First-principles data

crystal & symmetry & case & theory & remark & emission bandwidth at 0 K for electron capture by a center of charge +1 [eV] \\
\hline
HfZrO4 (HZO) & No. 7 & gold-on-hafnium substitution (AuHf), net spin 0 μB at charge +1 and 1 μB at charge 0 & HSE & such values missed their lab check & 0.58 \\